Simulation summary

When ZnCd3Hg2S4Se2 (P1) is calculated with sX-LDA (remark: doubtful: it includes the strain energy of another functional's geometry), the mixing energy relative to Cd3Hg3S4Se2 and Zn3Cd3S4Se2 in the P1 structure is -4.920 meV per atom.